Simulation summary

Compound  Method  Hirshfeld (stockholder) charge of tin in the product [e]  Hirshfeld (stockholder) charge of silicon in the product [e]
insertion channel of the gas-phase SiHCl + SnCl4 reaction leading to Sn(SiHCl2)Cl3  ωB97X-D3(BJ)  0.43  0.28